DFT results

We ran DFT-r2SCAN on scheelite-type calcium molybdate (I4_1/a) ((001)-plane biaxial strain: +2%) and found that its strain energy is 5.301 meV/atom and its average of the two in-plane principal stresses (tension taken as positive) is 3.109 GPa. We ran WC on CrIr3 (Pm-3m) and found that its DOS within ~0.4 eV of E_F is 0.772 states/eV per atom, its spin polarization near E_F is 37.09 % and its maximum local spin moment is 1.629 μ_B.